First-principles data

PBEsol predicts that YbAgO₂ (ytterbium silver oxide) (R3̄m) has a DOS within ~0.4 eV of E_F of 2.905 states/eV per atom.